With r²SCAN, we obtain for LaYPt2In (space group P4_2/mnm) a heat of formation of -1.16 eV/atom. With r²SCAN, we obtain for Ba2AuBi2 (space group Ibam) a net spin moment of 0.00 μB/atom. With r²SCAN+rVV10, we obtain for LaOs2Ge2 (space group I4/mmm) a mass density of 11.83 g cm⁻³, an energy above the convex hull of competing phases of 26 meV per atom, a cohesion energy of 6.37 eV/atom and a density of states at the Fermi level of 0.49 per eV per atom. Calculations on Cs5Sc2Ga3S10 (space group C2/c) with HSE06 yield a net spin moment of 0.00 μB/atom. Calculations on CsTaF6 (cesium hexafluorotantalate) (space group Fm-3m) with r²SCAN yield a shear modulus of 4 GPa and a Young modulus of 10 GPa. With r²SCAN, we obtain for CoRh2Se4 (space group C2/m) a heat of formation of -0.44 eV/atom. With r²SCAN+rVV10, we obtain for TlLaO2 (space group R-3m) a V/N of 19.0 Å³/atom. With r²SCAN+rVV10, we obtain for RbLuTe2 (space group R-3m) a mass density of 6.04 g cm⁻³, an energy above the convex hull of competing phases of -121 meV per atom and a cohesion energy of 4.17 eV/atom. With r²SCAN, we obtain for Li2MnOSe (space group Pmma) a current spin polarization along the optimal direction of 0.0 %, a maximum altermagnetic spin splitting of 0.00 eV, a mean altermagnetic spin-splitting energy ⟨ΔE⟩ of 0.000 eV and an altermagnetic (AM) stabilisation energy ΔE = min(E_non-AM) − min(EAM) of -1.7 meV per magnetic atom. With r²SCAN, we obtain for Sr2FeO4 (space group I4/mmm) (remark: the magnetic order is undecided) a net spin moment of 0.54 μB/atom. With r²SCAN, we obtain for LaScNi4 (space group F-43m) a heat of formation of -0.32 eV/atom. Calculations on Li2ZrV2O5 (space group C2/c) with r²SCAN yield a V/N of 9.6 Å³/atom.